Calculated properties

1. ZrGe (zirconium monogermanide) [#62], arsenic dopant on a germanium site, substitution level 1/16: LDA average DOS within approximately ±0.4 eV of the Fermi level 0.344 states/eV per atom
2. Fe10Si [#12]: r2SCAN average DOS within approximately ±0.4 eV of the Fermi level 0.560 states/eV per atom, degree of spin polarisation around EF -35.85 %, maximum local spin moment 2.715 Bohr magnetons
3. Sr2MgAu3Al4 [#115]: BEEF-vdW average DOS within approximately ±0.4 eV of the Fermi level 0.497 states/eV per atom
4. Ca2Nb4Ir3Pt [#38]: HSE06 average DOS within approximately ±0.4 eV of the Fermi level 0.441 states/eV per atom
5. La2Pt4Ga3Al [P-4m2], neutral Pt-on-La antisite, 30-atom cell: HISS average DOS within approximately ±0.4 eV of the Fermi level 0.480 states/eV per atom
6. Nb2Fe3Co [R-3m]: HSE06 average DOS within approximately ±0.4 eV of the Fermi level 0.640 states/eV per atom, degree of spin polarisation around EF 55.02 %, maximum local spin moment 3.189 Bohr magnetons
7. ZrCo4Au [#216], neutral antisite cobalt on the gold sublattice, calculated in a cell of 24 atoms: r2SCAN average DOS within approximately ±0.4 eV of the Fermi level 0.983 states/eV per atom, degree of spin polarisation around EF -55.44 %, M_tot per cell 26.58 Bohr magnetons, maximum local spin moment 1.930 Bohr magnetons
8. La2Au4Al3Si [P-4m2], Pt substituting for Au (site 1 of 3), 1 in 16: HSE06 average DOS within approximately ±0.4 eV of the Fermi level 0.408 states/eV per atom
9. Ta2Se [#129], gadolinium dopant on a tantalum site (14-fold site), substitution level 1/16: rVV10 (remark: doubtful) average DOS within approximately ±0.4 eV of the Fermi level 0.681 states/eV per atom, degree of spin polarisation around EF 3.07 %
10. Pt5Ag3 [Cm]: vdW-DF average DOS within approximately ±0.4 eV of the Fermi level 0.755 states/eV per atom
11. Ti3Ir4In [P4/mmm], Hg substituting for In, 1 in 4: r2SCAN+SOC average DOS within approximately ±0.4 eV of the Fermi level 0.568 states/eV per atom
12. Cu2Al3 [P-3m1], As substituting for Al (6-fold site), 1 in 18: LDA average DOS within approximately ±0.4 eV of the Fermi level 0.256 states/eV per atom
13. Gd3ScCu16Ga4 [#215]: BEEF-vdW average DOS within approximately ±0.4 eV of the Fermi level 0.244 states/eV per atom, degree of spin polarisation around EF -5.09 %, maximum local spin moment 6.763 Bohr magnetons
14. Y6Co2Zn [Immm]: SG4 average DOS within approximately ±0.4 eV of the Fermi level 1.053 states/eV per atom
15. ScGe2 [Cmcm], As substituting for Ge (next to 2 Ge and 6 Sc), 1 in 36: r2SCAN+SOC (remark: doubtful) average DOS within approximately ±0.4 eV of the Fermi level 0.353 states/eV per atom
16. Y2ZnSb4 [P-4m2], neutral Sb vacancy (site 2 of 3), 28-atom cell: r2SCAN+SOC average DOS within approximately ±0.4 eV of the Fermi level 0.306 states/eV per atom